Calculated properties

When an S atom (bonded to H and C, and to In of the surface; donating an H bond to O) of intact adsorbed EtSH on adsorbate-free In₂O₃(111) in the bixbyite structure (areal coverage of 0.56 per square nanometer) is calculated with r2SCAN on r2SCAN+rVV10 geometries (remark: at best metastable, as a reacted form is lower), the Bader effective charge of sulfur in the ground state is -0.09 e, the Bader charge on core-ionised S, counting the hole's positive charge is -0.09 e and the increase in the adsorbate's Bader electron population with the core hole (an overestimate of the charge transfer) is 0.27. We ran r²SCAN on the vacancy–selenium complex (Vac_{S}–Se_{S}) in 2H-MoS₂ (2H stacking, cell parameters taken from experiment, defect charge 0) and found that its S Bader charge (mean of 2 atoms, 5.2 Å from defect centre) is -0.61 e and its Bader charge of one S atom 5.7 Å from the defect center is -0.61 e. We ran r²SCAN on Cl on S's site next to a vacancy of Zn in zinc-blende ZnS (F-43m) (charge -1) and found that its S Bader charge (mean of 3 atoms, 2.9 Å from defect centre) is -0.89 e, its Zn Bader charge (mean of 3 atoms, 3.0 Å from defect centre) is 0.98 e, its Zn Bader charge (mean of 6 atoms, 3.9 Å from defect centre) is 0.93 e and its Zn Bader charge (mean of 3 atoms, 4.7 Å from defect centre) is 0.93 e.